polar orthorhombic HfO2 [Pca21], complex of carbon at the oxygen position and silicon at the hafnium position, charge +2, at a 4-fold site of O, C1 symmetry, local vibrational mode: the highest of 3, shared by the defect's C and Si by r2SCAN (remark: the structure may be metastable in r2SCAN) → proportion of the vibrational mode's kinetic energy localised on the carbon of the defect 0.60, proportion of the vibrational mode's kinetic energy localised on the silicon of the defect 0.18, fractional contribution to the kinetic energy of the mode from one oxygen atom located 1.46 Å from the defect carbon 0.10, fractional contribution to the kinetic energy of the mode from one oxygen atom located 1.64 Å from the defect silicon 0.07, fractional contribution to the kinetic energy of the mode from one oxygen atom located 1.56 Å from the defect carbon 0.03
amorphous In-Zn oxide (In:Zn = 1:1), In atom (with a share of the trapped electrons; neighbours O at 2.07, 2.10 and 2.19 Å; nearest metal In at 2.92 Å; 1.41 Å from the defect) at an O vacancy (charge 0; the missing O was bonded to 4 In; nearest metals In at 1.4 Å, In at 2.0 Å, In at 2.4 Å, In at 2.5 Å and Zn at 3.3 Å) by HSE06 ΔSCF on r2SCAN geometries (remark: not checked against measurements; a learned potential made the glass) → In 3d binding energy relative to the average for indium in the defect-free film 0.02 eV
clean Pt(111), surface Pt atom (bonded to 9 Pt, and to O of the adsorbate; 0.1 Å above the adsorbate-free surface's top heavy atom) beside intact adsorbed acetic acid, adsorbate coverage of 0.94 per nm² by r2SCAN on r2SCAN+rVV10 geometries → net Bader charge of the platinum atom in the ground state 0.14 e, QTAIM charge of Pt in the presence of the core hole, including the hole's charge 0.16 e
O-vacancy defect in a-InGaZnO4 cooled at 270 K ps⁻¹, model 1 (168 atoms/cell) by DD-PBE0 + transition-state theory with r2SCAN prefactors (remark: a learned potential made the glass; not checked against measurements; corrected for the glass's own relaxation) → Arrhenius pre-exponential of the diffusivity as log10(D0 in cm²/s), q = +2, T = 100–400 °C 0.0
CHCO(a) → CHC(a) + O(a) on the Ir(100) facet by RPBE//rev-vdW-DF2 (remark: not checked against measurements) → ΔE_rxn (species adsorbed separately) 0.21 eV
α-Al2O3, complex of carbon at the oxygen position and zirconium at the aluminum position, charge 0, spin 1/2, about C1 symmetry, nucleus: O with 4 Al at 1.85 to 2.01 Å, 2.66 Å from the atom with the most spin by HSE06 → l = 1 component of the spin population in the atom's PAW sphere 0.025 electrons
α-quartz SiO2, complex of sulfur at the oxygen position and zirconium at the silicon position, charge +1, spin 1/2, about C1 symmetry, nucleus: O with 2 Si at 1.60 to 1.62 Å, 3.05 Å from the atom with the most spin, the higher in isotropic coupling's size of 2 such by r2SCAN on HSE06 geometries (remark: in a test radical the isotropic part was over 25% off the all-electron value) → ¹⁷O Fermi contact term -3.33 MHz, ¹⁷O anisotropic hfi parameter (A∥ − a)/2 -4.99 MHz
c-BN, sulfur in an interstitial position, in the energetically most favorable arrangement on its migration route by r2SCAN (remark: not checked against measurements) → lowest eigenvalue of the elastic dipole tensor in charge state 0 (positive for lattice expansion) 35.1 eV, intermediate eigenvalue of the elastic dipole tensor in charge state 0 (positive for lattice expansion) 40.0 eV, maximum eigenvalue of the elastic dipole tensor Pij for q = 0 (positive = expansive) 71.7 eV
amorphous oxide of Ga and Zn in the atomic ratio 1:5, 60 Zn atoms, no defects, quench #5 by LAK on r2SCAN geometries (remark: such values missed their lab check; a learned potential made the glass) → average absolute nuclear quadrupole coupling constant C_Q of ⁶⁷Zn across all sites 23.6 MHz, average absolute ⁶⁷Zn NQCC (C_Q) across the 52 sites bonded to 4 O atoms 23.1 MHz, average absolute ⁶⁷Zn NQCC (C_Q) across the 6 sites bonded to 5 O atoms 19.1 MHz
gas-phase dissociative electron attachment e⁻ + Rh(iPr-amd)(C2H4) → Rh(iPr-amd)⁻ + C2H4, iPr-amd: N,N'-diisopropylacetamidinato by B2GP-PLYP-D3(BJ)//ωB97X-D3(BJ) (remark: not checked against measurements; a ground state's spin is unsure) → 0 K thermochemical threshold energy 1.79 eV
AlH2 on the θ-CuAl2(101) surface terminated by Al and Cu by rev-vdW-DF2 → shortest Al-Cu distance (adsorbate Al, surface Cu) 2.38 Å, minimum Al(ads)-Al(surf) bond distance 2.79 Å, shortest H-Al distance (adsorbate H, surface Al) 1.79 Å, maximum Al–H bond distance in the adsorbate 1.71 Å
monoclinic Ga2O3, complex of magnesium at the gallium position and tin at the gallium position, lowest formation energy configuration for each q by HSEsol (remark: not checked against measurements) → relaxation volume of the defect with charge 0 8.6 Å3, biaxial strain coefficient of the formation energy, (001) plane, tensile strain positive, charge state q = 0 -142 meV/%, dE_f/dε (uniaxial stress ∥ [100], tensile ε > 0, q = 0) -32 meV/%
(2×2)-O/Ru(0001), 0.25 ML in hcp hollow sites, band of the antisymmetric N-C stretch of CH3 bonded to N (the higher in wavenumber of 2 such; 2 modes per cell) at the reacting site after the step Ti(NMe2)4 → Ti(NMe2)3* + NMe2*, simulation cell of 1.0 nm² by PBEsol (remark: such values missed their lab check in r2SCAN+rVV10; the product may have lower forms) → ω_harm (intensity-weighted mean) 1167 cm⁻¹
atomic Rh adsorbed on Rh(100) by rev-vdW-DF2 → net atoms-in-molecules (AIM) charge of the adsorbate -0.02 e, work function shift on adsorption at 1 adsorbate per 1.16 nm² -0.25 eV, largest harmonic frequency of the adsorbed species 177 cm⁻¹
the second transition state in the aqueous cleavage of the Si-N bond of Si(OH)3-NH2 (a cluster model of silicon nitride) by HF2⁻, 1 further explicit water, etchant at 1 mol/L, associative path; at this point: 2 H transfers by ωB97M-V/SMD//B3LYP-D4 → Wiberg bond order (WBO) of the silicon–nitrogen bond to the leaving group 0.61, intrinsic atomic orbital partial charge on the central silicon atom 1.89 e, IAO partial charge of the leaving nitrogen atom -0.94 e
hydroxylated wurtzite ZnO(0001), with 5.6 bridging OH per nm², ordered monolayer of the aminosilane C14H16F17NSi (O-H* + R-SiMe2(NMe2) → O-SiMe2R* + HNMe2, R = 1H,1H,2H,2H-perfluorodecyl), 2.77 molecules per nm², 1 per cell by BEEF-vdW on rev-vdW-DF2 geometries (remark: not checked against measurements; the polar slab has an unscreened field) → average reaction energy per adsorbate (uncoated surface and gas as reference, negative = favourable) -1.62 eV
gaseous Zn(dmp)2, name: bis(3-dimethylaminopropyl)zinc by binary-encounter-Bethe (BEB) theory on Hartree-Fock orbitals with an ωB97M-V threshold (remark: not checked against measurements) → kiz (Maxwellian, Te = 2 eV) 1.1e-15 m³/s, kiz (Maxwellian, Te = 3 eV) 7.3e-15 m³/s, kiz (Maxwellian, Te = 5 eV) 4.3e-14 m³/s, kiz (Maxwellian, Te = 10 eV) 2.2e-13 m³/s
Ag_Rh at the Σ3 (111)[1-10] STGB in CsCl-type RhAl, solute at the most compressed Rh site of the GB, 1 atom per 0.61 nm² by r2SCAN (remark: not checked against measurements) → energy of the segregated solute minus that of the solute on a substitutional site in bulk RhAl -0.94 eV
BiSbTe3 [P2/m], Er on Bi's site, an ordered alloy, with chemical potentials relative to the elements of 0 eV for Er and 0 eV for Bi by r2SCAN+rVV10 with HSE06 band edges (remark: an unsure finite-size correction; the guest's 4f shell is frozen; not checked against measurements) → formation energy at the VBM for charge state 0 -3.19 eV, formation energy (EF = Eg/2) -3.19 eV
Re_2 cluster supported on a WS2 monolayer, putative global minimum, unreacted with the surface by HSE06+D3(BJ)//r2SCAN+rVV10 (remark: the same calculation in r2SCAN+rVV10 missed its lab check; the intact adatom is only metastable; rests on an intact structure that is metastable against reacting with the surface) → cluster binding energy per atom vs. separated adatoms on the surface (positive = bound) 1.53 eV, binding energy of one atom to the rest of the adsorbed cluster, relative to an isolated adatom (positive if bound) 3.06 eV
aqueous reaction SiF3(SiH(SiH3)2) + H2O2 → SiF3(OSiH(SiH3)2) + H2O, 1 M undissociated species in pure water, implicit solvent only by ωB97M-V/C-PCM//B3LYP-D4 (remark: checked against only a few measurements) → G(products) − G(reactants) at 25 °C -512.6 kJ mol⁻¹
diffusion of Ge in bulk bcc Mo by PBEsol (remark: the same calculation in r2SCAN missed its lab check) → migration energy of the Ge–vacancy pair on Mo sites 1.40 eV
ZnS [F-43m], under uniaxial tension along [111], all other stress components relaxed by r2SCAN → transverse strain ε⊥ orthogonal to [1-10] and the load under an applied tensile strain of 1% -0.2 %, transverse strain ε⊥ orthogonal to [1-10] and the load under an applied tensile strain of 2.5% -0.6 %, transverse strain ε⊥ orthogonal to [1-10] and the load under an applied tensile strain of 5% -1.1 %, transverse strain ε⊥ orthogonal to [1-10] and the load under an applied tensile strain of 7.5% -1.5 %, transverse strain ε⊥ orthogonal to [1-10] and the load under an applied tensile strain of 10% -1.8 %, transverse strain ε⊥ orthogonal to [1-10] and the load under an applied tensile strain of 12.5% -2.0 %
hydroxylated monoclinic ZrO2(-111), with 4.5 bridging OH per nm², surface O atom (bonded to Zr, and to Zr of the adsorbate; 0.3 Å above the adsorbate-free surface's top heavy atom) beside the adsorbed product of the step O-H* + (O)2Zr(C5H5)(NMe2)* → (O)3Zr(C5H5)* + HNMe2 (earlier: ZrCp(NMe2)3 binds at O-H and loses NMe2 as HNMe2, then the grafted group loses NMe2 as HNMe2 to another O-H), coverage 0.75 per nm² by HSE06 ΔSCF on r2SCAN+rVV10 geometries (remark: its lab check passed, but had no case like this; the product may have lower forms) → O 1s BE (vs. E_vac of the adsorbate-free surface, one-point calibration to experiment) 534.16 eV, EB(O 1s) − EB(substrate O 1s) -0.47 eV